Computed values

[PBEsol] BaNbCN (P4/nmm): surface energy of the most stable facet and termination = 0.46 J m⁻²